Crystal  Symmetry  Case  Functional  Calculated VBM–CBM gap [eV]
YInGa4Al2N8  Cm  -  hybrid DFT (HSE06)  2.94
Cu2PdSn (010)  P2_1/m  6.6 Å film  DFT (PBEsol)  0.00
NiPdGe2  Pmn21  (100) surface, 5.3 Å film  DFT (r2SCAN)  0.00
SSeSnZn  R3m  atomically thin sheet, 3 layers  HSE06@PBE  1.51